DFT results

| compound | space group | theory | computed excess of the least direct gap over the band gap by DD-RSH-CAM [eV] |
|---|---|---|---|
| Na₄CdAs₂ | R3̄m | DD-RSH-CAM with spin-orbit coupling | 0.19 |
| Sr₂PI | R3̄m | DD-RSH-CAM with spin-orbit coupling | 0.15 |